Calculated properties

Crystal	Space group	Case	Functional	Surface energy [J/m2]
(210) MgHfIr₂ surface	#225	-	r2SCAN	2.57
(0001) CsLaAu₂As₂ surface	#194	-	r2SCAN	0.37
Sr7Mg2Sb2Te6	P-3m1	(10-12) surface	r2SCAN+rVV10	0.61
(201) Mg₃Zn₅Pt₄O₁₆ surface	#35	-	r2SCAN	1.39
(112) VNiB₃ surface	#51	spin-unpolarized	r2SCAN	2.10
(011̄2) Pb₁₀Ir₆O₂₇ surface	#160	-	r2SCAN	0.87
(110) La₃CBi surface	#65	-	r2SCAN	0.63
(113) Pd₇Se₂ surface	#14	-	r2SCAN	0.99
(001) Sr₄MnRh₄Cu surface	#10	-	r2SCAN	0.27
Na2Co5O10	P-1	(001) surface	r2SCAN+U+rVV10	0.65
(100) Pt₂₇Cu₅ surface	#123	-	r2SCAN	2.04
(303̄1) YNi₂Zn₃ surface	#191	spin-unpolarized	r2SCAN	1.51